optPBE-vdW run on Ti2SiGe3 (space group #156) finished: volume = 24.4 Å³ per atom
r2SCAN run on Al3NP2 (space group P3m1) finished: volume = 16.8 Å³ per atom